Computed values

clean (0001) surface of cobalt, surface Co atom (bonded to H and 9 Co, and to S of the adsorbate; 0.1 Å above the adsorbate-free surface's top heavy atom) beside the adsorbed product of the step EtSH → SEt* + H* (EtSH dissociates at a bond to H), adsorption density 1.19 nm⁻² / PBEsol ΔSCF on r2SCAN+rVV10 geometries (remark: its lab check passed, but had no case like this; the product may have lower forms; about the mean of a spin-split line) / Co 2p3/2 CLS relative to the substrate component: -0.11 eV
CoSi2(111) (bare, Si-Co-Si termination), surface Co atom (bonded to 7 Si, and to Ta of the adsorbate; 0.3 Å below the adsorbate-free surface's top heavy atom) beside intact adsorbed TaCl5, adsorption density 0.91 nm⁻² / RPBE ΔSCF on r2SCAN+rVV10 geometries (remark: its lab check passed, but had no case like this; at best metastable, as a reacted form is lower) / Co 2p3/2 CLS relative to the substrate component: 0.17 eV